DFT results

formula, case, theory, remark, "q(E_F = E_VBM), GaN [e]", "favored charge state under n-type-limit conditions, E_F = E_C of GaN [e]"
N vacancy with added H and F near the interface of Al2O3 on GaN(0001), "1.5 Å from the Al2O3/Ga-face GaN(0001) interface (interface 1), on the GaN side", r2SCAN meta-GGA, one site in one model; shallow levels aren't counted; its depth differs with its charge, 3, -1
"Si dangling bond (backed by three N) after S addition, near the interface of Si3N4 on the polar faces of GaN", depth 1.0 Å in a-Si3N4 from interface 2 with the N face (000-1) of GaN, r2SCAN meta-GGA, one site in one model; shallow levels aren't counted; a lower structure may be missing; the passivant also bonds to other atoms; its rebonding leaves an atom further out short of a bond, 1, -1
vacant N site near the boundary between SiO2 and GaN(1-100), "in GaN, 4.4 Å from interface 1, bonded to 4 Ga atoms", HISS, one site in one model; shallow levels aren't counted, 3, -1
missing nitrogen atom near the interface of Al0.5Ga0.5N coherently grown on GaN(0001), "GaN (0001) Ga-face against Al0.5Ga0.5N, interface 1, 6.0 Å into Al0.5Ga0.5N, site bonded to 2 Al + 2 Ga", TASK, one site in one model; shallow levels aren't counted, 3, 0.00
Ga vacancy-H complex in the near-interface region of Al2SiO5 on (0001) GaN, "3.5 Å from the Al2SiO5/Ga-face GaN(0001) interface (interface 1), on the GaN side", HSE06 hybrid DFT, one site in one model; shallow levels aren't counted; the defect moves or rebonds away from this site; includes a wider rearrangement of the stack; a more oxidized form may be more stable, 4, -2